{"compound": "ordered Hf0.5Zr0.5O2", "space_group": "Pc", "system": "point defect Al_{Zr}, polar orthorhombic phase, Hf and Zr in alternate (001) planes, charge +1, spin 1, about C1 symmetry, nucleus: Hf with 7 O at 2.09 to 2.21 Å, 2.17 Å from the atom with the most spin", "method": "r2SCAN on HSE06 geometries", "remark": "a lower, rearranged state exists; the isotropic part lacks core polarization", "A_iso(¹⁷⁷Hf) [MHz]": -9.89, "axial part (A∥ − A_iso)/2 of the ¹⁷⁷Hf hyperfine tensor [MHz]": -0.41}
{"compound": "monoclinic HfO2", "space_group": "P21/c", "system": "point defect Ti_{Hf}, charge -1, spin 1/2, about C1 symmetry, nucleus: Hf with 7 O at 2.05 to 2.26 Å, 3.4 Å from the atom with the most spin", "method": "r2SCAN on HSE06 geometries", "remark": "hardly checked against measurements for such a metal; the isotropic part lacks core polarization", "A_iso(¹⁷⁷Hf) [MHz]": 7.96, "axial part (A∥ − A_iso)/2 of the ¹⁷⁷Hf hyperfine tensor [MHz]": 0.13}
{"compound": "zircon-type HfSiO4", "system": "point defect V_{O}, charge +1, spin 1/2, about Cs symmetry, nucleus: Hf with 7 O at 2.02 to 2.26 Å, 3.74 Å from the atom with the most spin", "method": "DD-PBE0 on HSE06 geometries", "remark": "this charge is never the stable one; the isotropic part lacks core polarization", "A_iso(¹⁷⁷Hf) [MHz]": 18.4, "axial part (A∥ − A_iso)/2 of the ¹⁷⁷Hf hyperfine tensor [MHz]": 3.59}